Calculated properties

According to LAK on r2SCAN geometries, an O atom (bonded to 1 In and 2 Ga; 2.96 Å from the defect) at interstitial H (charge -1; as a hydroxyl; nearest metals In at 2.5 Å, Ga at 2.5 Å, Ga at 2.6 Å, Zn at 2.6 Å and In at 3.1 Å) in reduced-density amorphous InGaZnO4 (ρ = 5.53 g cm⁻³) (remark: such values missed their lab check; a learned potential made the glass; metals trap two of the electrons, and in HSE06 such forms are almost never as stable as charge +1; includes a lasting rearrangement of the glass; the sign means little, as η is near 1) has a quadrupole coupling C_Q of ¹⁷O of 4.40 MHz.